Computed values

- scheelite calcium wolframate: r2SCANh formation energy from the elements -2.85 eV atom⁻¹; vs measured: formation enthalpy = -392.5 kcal/mol (298 K)
- Bi2Cs4Hg (No. 166): r2SCAN+rVV10 formation energy from the elements -0.53 eV atom⁻¹